Crystal	Symmetry	System	Theory	Result
LaEu4O5	I4/mmm	-	DFT (r2SCAN)	cell volume per atom 16.3 Å³ per atom
Ca5Ge3O11	P-1	-	DFT (r2SCAN)	B0 81 GPa
MoAlGe	P3212	-	DFT (r2SCAN)	formation energy -0.27 eV/atom
cubic BZO	-	point defect Ni_i	r2SCAN, against HSE06's band edges	donor CTL below the CB minimum 0.72 eV; deepest defect level measured from the nearest band edge 2.05 eV
Sc5Si3	P63/mcm	-	DFT (r2SCAN)	shear modulus μ 76 GPa; E-modulus 180 GPa
Al35SbAs36	P-3m1	-	DFT (r2SCAN)	mass per unit volume 4.75 g/cc; E_compound − E_competing phases 323 meV/atom; cohesion energy 3.50 eV/atom; DOS at EF 0.12 per eV per atom
TiPtSi (112)	Pnma	-	DFT (r2SCAN)	WF 4.63 eV
CaRu2GeN	Cmcm	-	DFT (r2SCAN)	mass per unit volume 7.08 g/cc; E_compound − E_competing phases 0 meV/atom; cohesion energy 5.21 eV/atom; DOS at EF 0.51 per eV per atom